Calculated properties

compound & space group & theory & result \\
\hline
LiPtAl₂ & Fm-3m & PET-OMAD-S (machine-learned potential) & shear modulus (Hill average) 50.06 GPa; Young's modulus (Hill average) 132.0 GPa; elastic constant C11 143.5 GPa; elastic constant C12 109.7 GPa; elastic constant C44 99.41 GPa; Poisson's ratio (Hill average) 0.318 \\
H₄FeO₂Br₂ & C2/m & LDA+U & shear modulus (Hill average) 13.36 GPa; Young's modulus (Hill average) 35.71 GPa; largest spin moment on one atom 3.673 μB; Poisson's ratio (Hill average) 0.336; longitudinal speed of sound in a polycrystal 3.797 km/s; transverse speed of sound in a polycrystal 1.886 km/s \\
La₃CoAl₃Si₂ & P-62m & PET-OMat-S (machine-learned potential) & shear modulus (Hill average) 46.90 GPa; Young's modulus (Hill average) 116.5 GPa; elastic constant C11 110.5 GPa; elastic constant C12 38.68 GPa; elastic constant C13 62.20 GPa; elastic constant C33 150.4 GPa \\
Hf3FeCo2Pt6 & C2/m & MACE-MPA-0 (machine-learned potential) & shear modulus (Hill average) 115.2 GPa; Young's modulus (Hill average) 298.0 GPa; highest zone-centre vibration of the computed cell 206.0 cm⁻¹; energy of mixing from HfCoPt2 and HfFePt2 in the P4/mmm structure 2.548 meV/atom; Poisson's ratio (Hill average) 0.293; longitudinal speed of sound in a polycrystal 4.810 km/s \\
Sn₆O & P-31m & GFN1-xTB (tight binding) & shear modulus (Hill average) 26.30 GPa; Young's modulus (Hill average) 75.34 GPa; elastic constant C11 261.8 GPa; elastic constant C12 153.9 GPa; elastic constant C13 144.6 GPa; elastic constant C33 259.6 GPa \\
Ga4SeS5 & Cm & MACE-MPA-0+D3(BJ) (machine-learned potential) & shear modulus (Hill average) 17.00 GPa; Young's modulus (Hill average) 44.88 GPa; highest zone-centre vibration of the computed cell 363.6 cm⁻¹; energy of mixing from Ga2S3 and Ga2Se3 in the Cmc21 structure 6.666 meV/atom; Poisson's ratio (Hill average) 0.320 \\
LaCuGa2 & R-3m & PET-OMAD-S (machine-learned potential) & shear modulus (Hill average) 35.40 GPa; Young's modulus (Hill average) 91.48 GPa; elastic constant C11 133.8 GPa; elastic constant C12 51.03 GPa; elastic constant C13 48.10 GPa; elastic constant C33 103.8 GPa \\
LaFBrI & R3m & PET-MAD-S 1.6+D3(BJ) (machine-learned potential) & shear modulus (Hill average) 13.55 GPa; Young's modulus (Hill average) 34.74 GPa; elastic constant C11 83.69 GPa; elastic constant C12 36.42 GPa; elastic constant C13 7.56 GPa; elastic constant C33 24.56 GPa \\